* bilayer of WSSe (Se-W-S from the bottom) on WSSe (S-W-Se from the bottom) sliding from AbA BcB to AbA CaC stacking, stacking notation starts at the bottom, capitals mark anions: optB86b-vdW (remark: not checked against measurements; sensitive to the choice of valence shells) energy per unit area required to separate the layers 24.51 meV/Å^2, energy barrier for interlayer sliding 13.89 meV per unit cell, area-normalised energy barrier to interlayer sliding 1.536 meV/Å^2, maximum interlayer shear stress 416 MPa
* wz-Al0.67Sc0.33N with a cation-site In concentration of 8.33%, fully relaxed, single Al28Sc16In4N48 SQS, single domain: r2SCAN (remark: the same calculation in r2SCAN+rVV10 missed its lab check) piezoelectric charge constant d33 18.9 pm/V, piezoelectric charge constant d31 -7.0 pm/V, piezoelectric charge constant d15 -2.7 pm/V, film piezoelectric modulus d33,f under substrate clamping, along c 10.51 pm/V
* Hf0.75Zr0.25O2:Al (12.5 cat%) in the monoclinic P21/c phase with compensating V_O on 3.12% of sites, zero pressure, one Hf21Zr7Al4O62 SQS: HSE06 (remark: not checked against measurements) average high-frequency dielectric constant ε_∞ 4.13
* hexagonal SiC (carborundum) (P63mc, no. 186), substitutional S on the Si site at the (3,1) single Shockley stacking fault on the (0001) plane, polytype 4H, Zhdanov numbers along the outward normal of the Si face, net charge 0: PBEsol on rescaled r2SCAN geometries (VASP) (remark: not checked against measurements; a lower structure may be missing) segregation energy at the site closest to the fault plane (relative to the bulk cubic site, negative if bound) -0.073 eV
* low-density non-crystalline InGaZnO4 (mass density 5.53 g/cm³), Ga atom (neighbours O at 1.86, 1.91, 2.02 and 2.05 Å; H at 1.72 Å; nearest metal Zn at 2.63 Å; 1.72 Å from the defect) at an O vacancy holding one H (charge +1; as H on metal; the missing O was bonded to 1 Ga and 3 Zn; nearest metals Ga at 1.9 Å, Zn at 2.1 Å, Zn at 2.7 Å, Zn at 3.3 Å and Zn at 3.4 Å): LAK on r2SCAN geometries (remark: such values missed their lab check; a learned potential made the glass) C_Q(⁷¹Ga) -20.5 MHz, η_Q 0.36
* bare Si(100) slab with p(2×2) dimer buckling, N atom (in C3H10NSi; bonded to H and Si, and to Si of the surface) of reacted SiMe3(NHSiMe3) (split into C3H9Si (on Si) and C3H10NSi (on Si)), coverage = 0.85/nm2: PBEsol ΔSCF on r2SCAN+rVV10 geometries (remark: not checked against measurements; other products may be lower) core-level N 1s binding-energy shift (relative to N bonded to H and 2 Si in gaseous SiMe3(NHSiMe3)) -0.71 eV
* gas-phase reaction GeCl3(NHEt) → GeHCl3 + HN=CHMe: ωB97M-V//PBE0-D3(BJ) (remark: not checked against measurements) reaction enthalpy at 298 K 110.1 kJ/mol, ΔG_rxn at 298 K and 1 bar 63 kJ/mol, ΔG_rxn at 500 K and 1 bar 28 kJ/mol, ΔG_rxn at 700 K and 1 bar -6 kJ/mol
* splitting of chemisorbed Al(CH3) into a aluminum adatom and adsorbed CH3 on IrAl(110) with a mixed aluminum/iridium termination: rev-vdW-DF2 (remark: the barrier may be too low, as DFT didn't follow the whole path) length of the breaking Al-C bond in the transition state 2.67 Å, absolute value of the transition-state imaginary frequency, frozen slab 65 cm^-1, net adsorbate charge at the transition state from Bader analysis 0.66 e, ΔE_ZPE‡ for the forward reaction -0.02 eV